DFT results

crystal & space group & case & theory & remark & surface formation energy [J/m²] \\
\hline
RhPdBi4 & P4/mmm & (101) surface, 7.7 Å film & HSE06 & doubtful: it includes the strain energy of another functional's geometry & 0.5 \\
TlBr (thallous bromide) & P63/mmc, hexagonal & (11-20)-oriented surface, thickness t = 11.2 Å & PET-OMAD-S (machine-learned potential) & - & 0.1 \\
(101) intermetallic Nb4VMn5 surface & P4/mmm, tetragonal & thickness t = 8.8 Å & r²SCAN & doubtful: a missing or small moment may come from starting with too little spin, or none & 3.4 \\
HfTiN2 (hafnium titanium nitride) & C2/m, monoclinic & (100)-oriented surface, thickness t = 13.9 Å & PET-OMat-S (machine-learned potential) & - & 2.4 \\
HfZrCuSi4 & Cmcm & (001) surface, 7.3 Å film & HISS & doubtful: it includes the strain energy of another functional's geometry & 2.0 \\
LaVO4 (lanthanum orthovanadate) & I41/a, tetragonal & (001)-oriented surface, thickness t = 8.9 Å & LDA & doubtful: it includes the strain energy of another functional's geometry & 0.9 \\
Sr3In4Ge2 (strontium indium germanide) & C2/m, monoclinic & (010)-oriented surface, thickness t = 4.6 Å & r²SCAN & - & 0.7 \\
(100) intermetallic Ti2Pt2Pd surface & P4/mbm, tetragonal & thickness t = 14.6 Å & HSE06 & doubtful: it includes the strain energy of another functional's geometry & 2.2 \\
(010) intermetallic TiNb2Mo6 surface & P-1, triclinic & thickness t = 13.3 Å & SevenNet-l3i5 (machine-learned potential) & - & 2.4 \\
Ta2Pd4Au3 & C2/m & (100) surface, 8.4 Å film & HSE06 & doubtful: it includes the strain energy of another functional's geometry & 2.3 \\
(110) intermetallic PtNiZn3 surface & C2/c, monoclinic & thickness t = 8.2 Å & r2SCAN+rVV10 & - & 1.8 \\
Sc2CuS (scandium copper sulfide) & Cmcm, orthorhombic & (110)-oriented surface, thickness t = 10.5 Å & PBEsol & - & 1.5 \\
(100) Ag2HgSe4Si surface & I-42m, tetragonal & thickness t = 11.7 Å & r²SCAN & - & 0.4 \\
(110) L21 GeMn2Ti surface & - & thickness t = 6.1 Å & r²SCAN & doubtful: it includes the strain energy of another functional's geometry & 1.5 \\
Pd8Ga2Ge & Immm & (001) surface, 11.4 Å film & PBEsol & - & 1.7 \\
Fe5Ni7 & C2/m & (100) surface, 5.3 Å film & MACE-MPA-0 (machine-learned potential) & - & 2.4 \\